* Cd₅ZnS₂Te₄ [Cm]: PET-OMat-S (machine-learned potential) average volume per atom 31 A^3/atom
* CsSrBi [P4/nmm], under 1 GPa: HSEsol conduction-band effective mass 0.18 m₀
* Hg₂ZnTe₃ [P-3m1]: BEEF-vdW theoretical E_gap 0.0 eV
* LuFe₂O₄ [R-3m]: DFT (PBEsol) cell parameter a 3.428 Å, c 24.69 Å, crystallographic density Dx 6.952 g cm⁻³, average nearest-neighbour interatomic distance 2.001 Å [experiment: a = 3.441, c = 25.239 Å (polycrystal, laboratory XRD)]